compound	symmetry	system	theory	remark	result
B-doped wurtzite AlN with B on 25% of cation sites, filling adjacent (0001) planes one after another	-	Al36B12N48 cell relaxed to zero stress, P reversal in 48 f.u., lowest-energy path obtained with no constraints imposed	LDA	not checked against measurements	switching barrier 67.8 meV per formula unit
calcium- and silicon-codoped wurtzite AlN, with 25% and 25% of cation sites occupied, respectively	-	cell and ions relaxed to zero stress, one Al24Ca12Si12N48 SQS cell, single ferroelectric domain	r2SCAN+rVV10	not checked against measurements	elastic constant C11 271 GPa; elastic constant C12 125 GPa; elastic constant C13 106 GPa; elastic constant C33 263 GPa; elastic constant C44 86 GPa
reaction cyclo[CCHCHCHCH]* → cyclo[CCCHCHCH]* + H* on Si-terminated C49-TiSi2(021) (axes a < c < b)	-	-	optB88-vdW//rev-vdW-DF2	the same calculation in rev-vdW-DF2 missed its lab check	activation barrier from the adsorbed reactant 0.26 eV
C at the asymmetric 31° grain boundary (-5 -3 4)/(-3 2 1) in θ-CuAl2	-	lowest-energy decoration found, 5.44 solute atoms per nm²	r2SCAN	not checked against measurements; the solute changed the boundary's structure; a lower structure may exist	segregation energy from its most stable site in bulk CuAl2 (negative if bound) (mean per solute atom) -0.68 eV
NiAl	Pm-3m	free-standing 0.91 nm diameter [100] nanowire, 16 atoms per repeat, as Al8Ni8, 300 K, current along the wire	PBEsol on rescaled r2SCAN geometries	not checked against measurements; functionals differ widely on its moments	ballistic conductance (Fermi level shifted by -0.2 eV) 9.73 G₀; ballistic conductance (Fermi level shifted by -0.1 eV) 10.5 G₀; ballistic conductance (Fermi level shifted by +0.1 eV) 9.65 G₀; ballistic conductance (Fermi level shifted by +0.2 eV) 8.39 G₀
tetragonal GeSi3	P-4m2, no. 115	As_i, ordered alloy, under the most favorable growth conditions for the defect, Δμ_As = -0.24 eV relative to the elemental phase	r2SCAN with HSE06 band edges	a lower state may be missing; not checked against measurements	formation energy with Fermi level at valence band top (charge +1) 3.62 eV; formation energy with Fermi level at valence band top (charge 0) 4.07 eV; formation energy with Fermi level at valence band top (charge -1) 4.67 eV; formation energy with Fermi level in mid gap 4.07 eV
an isolated pair of neutral Ne and Ru atoms	-	lowest electronic state found, relative to the separate atoms	scalar-relativistic Hartree-Fock	not checked against measurements	interaction energy (3 Å apart) 0.113 eV
reaction Al(acac)(CH3)2* → Al(acac)(CH3)* + CH3* on Al/Sc-terminated Al3Sc(111)	-	acac: acetylacetonate	RPBE//rev-vdW-DF2	this method puts whole depositions too far uphill	reaction energy (each species adsorbed separately) -0.18 eV
removal of one neutral SH fragment from the free AlH(SH)⁻ ion to leave AlH⁻	-	-	ωB97M-V//ωB97X-D3(BJ)	not checked against measurements	dissociation energy at 0 K 4.02 eV
isolated neutral He–Hg atom pair	-	lowest state found, E(AB) − E(A) − E(B)	scalar-relativistic MP2	not checked against measurements	interaction energy (2.4 Å apart) 0.266 eV; interaction energy (2.6 Å apart) 0.134 eV; interaction energy (2.8 Å apart) 0.062 eV; interaction energy (3 Å apart) 0.025 eV
WS2 (2H polytype, P63/mmc) containing 3.7×10²⁰ V atoms per cm³ on 2% of its W lattice sites	-	neutral dopants periodically arranged in the layered bulk, cell fixed to the undoped r2SCAN+rVV10 one, spin-orbit interaction omitted	TASK on r2SCAN+rVV10 geometries	the same calculation in HSE06 missed its lab check	optical effective mass along c (undoped host with as many holes in rigid bands) 0.768 m_e; optical effective mass perpendicular to c (undoped host with as many holes in rigid bands) 0.651 m_e
gaseous SnCl2(OH)2	-	name: dichlorodihydroxotin	r2SCAN-D4//ωB97X-D3(BJ)	not checked against measurements	vertical ionization energy 10.99 eV; adiabatic ionization energy 10.53 eV; vertical electron affinity 0.74 eV; adiabatic electron affinity 2.13 eV; anion vertical detachment energy 3.44 eV
Si–O bond cleavage by HCl in the low-k organosilicate cluster model Si(CH3)(OH)2-OSiH3 in aqueous solution	-	extra explicit H2O: 3, etchant: 1 mol/L, preassociated, mechanism: associative	r2SCAN-D4/SMD//B3LYP-D4	this method missed its lab check; in ωB97M-V/SMD it lies below a neighboring minimum, so is no barrier from that side	Gibbs energy of the second transition state relative to the separated reactants (Si-O breaks, 25 °C) 91.9 kJ/mol
vacant O site in low-density amorphous InGaZnO4 (mass density 5.53 g/cm³)	-	168-atom supercell, sample 4	r2SCAN	a learned potential made the glass; not checked against measurements	mean energy over all O sites, relative to the most stable form found (charge +2, each only locally relaxed) 1.45 eV; standard deviation of the energy over all O sites (charge +2, each only locally relaxed) 0.72 eV
missing O atom at the 180° domain boundary on (100) in tetragonal PbTiO3	-	pseudomorphic to SrTiO3, q = +2, defect coordinates (0.5, 0.5, 0) referred to the non-polar parent structure, defect coverage of one per 65 Å² of wall, planar wall displacement	r2SCAN+rVV10	not checked against measurements; the defect partly reverses its neighbours; uncorrected for its images' field, which can attract the wall	barrier for the wall to step through the defect (easier direction) 0.194 eV; barrier for the wall to step through the defect (harder direction) 0.194 eV; highest overall climb for the wall to pass the defect (easier direction) 0.563 eV; highest overall climb for the wall to pass the defect (harder direction) 0.565 eV
cyclo[CH2CH2CH2CHCH] adsorbed on N-terminated ε-TaN(10-11)	-	-	detailed balance with unit sticking on rev-vdW-DF2	this method missed its lab check on binding energies	log10 of the desorption rate constant in s⁻¹ (200 °C) -3.2; log10 of the desorption rate constant in s⁻¹ (300 °C) 0.5; log10 of the desorption rate constant in s⁻¹ (400 °C) 3.1
Si(111) covered with adsorbed chlorine	-	reaction SiH3(g) + Cl* → SiH3Cl(g) (abstraction by a radical) at a surface Si atom, simulation box cross-sectional area: 1.15 nm2	RPBE//r2SCAN+rVV10	not checked against measurements	adsorption energy before reaction (negative if bound) 0.06 eV; reaction energy (from the separated reactants to the separated products) -0.81 eV; reaction energy (from the separated reactants to the adsorbed products, before desorption) -0.67 eV; desorption energy of the gaseous product -0.14 eV
the aqueous cleavage of the Si-O bond of Si(OSiH3)2(OH)-OH (a cluster model of SiO2) by HF with H3O⁺	-	3 further explicit waters, etchant at 1 mol/L, its parts already together, associative path	ωB97M-V/C-PCM//B3LYP-D4	this method missed its lab check	Gibbs energy barrier at 25 °C (largest rise from the reactants or any minimum reached first) 78.1 kJ/mol; log10 of the Eyring rate per bond in s⁻¹ (25 °C, 1 mol/L of preassociated etchant) -0.9
the reaction CH3CH2CH2* → CH3CHCH2* + H* on Si-terminated tetragonal WSi2(112)	-	-	harmonic transition-state theory on RPBE//rev-vdW-DF2	the barrier may be too low, as DFT didn't follow the whole path	log10 of the forward rate constant in s⁻¹ (200 °C) -5.2; log10 of the forward rate constant in s⁻¹ (300 °C) -1.9; log10 of the forward rate constant in s⁻¹ (400 °C) 0.4; log10 of the backward rate constant in s⁻¹ (300 °C, per site at unit coverages) 0.9
amorphous porous organosilicate (SiCOH) with a 2:3 molar ratio of methyl groups to silicon (Si27C18O45H54 structural model)	-	reaction Si-CH3 + HCl → Si-Cl + CH4 of one molecule with one Si-CH3 bond, at one 1.84 Å bond picked for a low transition state, with the attacked Si bonded to O at 1.62, O at 1.62, O at 1.63 and C at 1.84 Å, and the leaving C to 3 H and 1 Si at angles of 111°, 111° and 112° to the bond, before the molecule comes	r2SCAN+rVV10	the glass is a bond-switching model	Bader charge of the attacked Si 3.16 e; Bader charge of the leaving C -0.80 e
reaction of H3O⁺(aq) with the SiO2 model cluster Si(OH)F2-OSiH3 that hydrolyzes the Si–O bond	-	3 additional explicit water molecules, 1 M etchant, associative mechanism	ωB97M-V/SMD//B3LYP-D4	this method missed its lab check; probably too high, as the hydronium must stay beside the bond	Gibbs energy barrier at 25 °C (largest rise from the reactants or any minimum reached first) 73.8 kJ/mol; log10 of the Eyring rate per bond in s⁻¹ (25 °C, 1 mol/L of etchant) -0.1; log10 of the second-order Eyring rate constant per bond in L mol⁻¹ s⁻¹ (25 °C, dilute limit) -0.1
Sn single atom + V_S(top) in free-standing 1T-SnS2 monolayer	-	at the transition state for crossing the sheet	r2SCAN+rVV10	-	deformation energy of the sheet 3.57 eV
monoclinic HZO (HfZrO4)	Pc, no. 7	(C_O + C_O) complex, polar orthorhombic phase, alternating Hf and Zr (001) layers, charge state +2, one O site coordinated by 2 Hf (2.04–2.13 Å) and 1 Zr (2.17 Å), the other by 2 Hf (2.04–2.14 Å) and 1 Zr (2.17 Å)	r2SCAN	such values missed their lab check	initial-state O 1s binding-energy shift from the perfect crystal (one atom 3.5 Å from the defect's centre) 0.54 eV; initial-state O 1s binding-energy shift from the perfect crystal (one atom 3.6 Å from the defect's centre) 0.60 eV; initial-state O 1s binding-energy shift from the perfect crystal (one atom 3.7 Å from the defect's centre) 0.29 eV; initial-state O 1s binding-energy shift from the perfect crystal (one atom 3.9 Å from the defect's centre, the lower in value of 2 sorts there) 0.34 eV; initial-state O 1s binding-energy shift from the perfect crystal (one atom 3.9 Å from the defect's centre, the higher in value of 2 sorts there) 0.62 eV; initial-state O 1s binding-energy shift from the perfect crystal (one atom 4.6 Å from the defect's centre) 0.50 eV
bond-scission step acac(ad) → CH3C(O)CHC(CH2)O(ad) + H(ad) on the Ru(0001) facet	-	acac: acetylacetonate	harmonic transition-state theory on RPBE//rev-vdW-DF2	-	log10 of the forward rate constant in s⁻¹ (200 °C) 11.0; log10 of the forward rate constant in s⁻¹ (300 °C) 11.4; log10 of the forward rate constant in s⁻¹ (400 °C) 11.7; log10 of the backward rate constant in s⁻¹ (300 °C, per site at unit coverages) 6.7